First-principles data

According to r²SCAN, cubic NbCo₅ (space group F-43m) has a volume per atom of 12 Å3/atom.
At the r²SCAN level, orthorhombic Cu₄OF₅ (space group Pmn2₁) shows a density of 5.25 g/cm^3.
According to r2SCAN+U+rVV10, AgCu2Br6 (space group C2/c) has a nearest-neighbour bond length d(Cu–Br) of 2.36 Å and a nearest-neighbour bond length d(Ag–Br) of 2.52 Å.
According to r²SCAN, monoclinic Pb₃Cu₃(PO₄)₄ (space group C2/c) has a 46 component of the elastic stiffness tensor in Voigt notation of -10.3 GPa.
According to r²SCAN, Ti5Mn4Ru (space group P4/mmm) has a wavelength of the dip in reflectivity of 480 nm and a R_min at the reflectivity dip of 47 %.
At the r2SCAN+U level, triclinic NiV₂O₄(SeO₃)₂ (space group P-1) shows an avg. Bader charge (Ni) of 1.45 e, an avg. Bader charge (V) of 2.33 e, an avg. Bader charge (Se) of 2.15 e and an avg. Bader charge (O) of -1.04 e.
At the r²SCAN level, monoclinic Zr₂PdGe₂ (space group C2/m) shows an interband ε2 at 0.5 eV of 57, an interband ε2 at 0.75 eV of 32, an interband ε2 at 1 eV of 25, an interband ε2 at 1.25 eV of 25, an interband ε2 at 1.5 eV of 23 and an interband ε2 at 2 eV of 21.
According to r²SCAN, tetragonal Zr₂IrPt₃Si₄ (space group P-4m2) has a Zr 4d electron count per atom (filled states) of 3.0, a DOS-weighted average of E − EF over occupied Zr 4d states of -2.73 eV, an Ir 5d electron count per atom (filled states) of 8.0, a DOS-weighted average of E − EF over occupied Ir 5d states of -4.07 eV, a Pt 5d electron count per atom (filled states) of 8.9 and a DOS-weighted average of E − EF over occupied Pt 5d states of -5.08 eV.